DFT results

Compound, Space group, Case, Theory, Remark, Result
PdAu, C2/m, "neutral Pd vacancy, 36-atom cell", hybrid DFT (HSE06), -, density of states within about 0.4 eV of the Fermi energy 0.452 states/eV per atom
orthorhombic MgZn6Ga2 intermetallic, Immm, "neutral interstitial Ga, 27-atom supercell", hybrid DFT (HSE06), -, density of states within about 0.4 eV of the Fermi energy 0.253 states/eV per atom
orthorhombic iridium cobalt nickel silicide IrCo2Ni3Si6, Pmm2, "neutral vacant Ir site, 48-atom supercell", r2SCAN+rVV10, -, density of states within about 0.4 eV of the Fermi energy 0.274 states/eV per atom; spin polarisation near the Fermi level -20.56 %; total spin moment ms of the cell 4.355 Bohr magnetons; max. atomic spin moment ms 0.634 Bohr magnetons
tetragonal Y2Co2Zn intermetallic, P4/mbm, "Li substituting for Zn, on 1 of 6 sublattice sites", DFT (r2SCAN), -, density of states within about 0.4 eV of the Fermi energy 0.814 states/eV per atom; spin polarisation near the Fermi level -34.34 %; total spin moment ms of the cell 12.06 Bohr magnetons; max. atomic spin moment ms 1.520 Bohr magnetons
Nb5Se4, I4/m, "Au substituting for Nb (12-fold site), 1 in 15", DFT (LDA), -, density of states within about 0.4 eV of the Fermi energy 0.560 states/eV per atom
orthorhombic Ru3PdAl4 intermetallic, Pmmm, "neutral Ru-on-Al antisite defect (next to 6 Al and 8 Ru), 32-atom supercell", DFT (PBEsol), -, density of states within about 0.4 eV of the Fermi energy 0.560 states/eV per atom
NaSr2Ta3O9, P-3m1, "neutral Ta vacancy (site 1 of 2), 30-atom cell", DFT (PBEsol), -, density of states within about 0.4 eV of the Fermi energy 0.384 states/eV per atom
MoRu4Al3, I4/mmm, "Ir substituting for Ru, 1 in 16", hybrid DFT (HSE06), doubtful, density of states within about 0.4 eV of the Fermi energy 0.217 states/eV per atom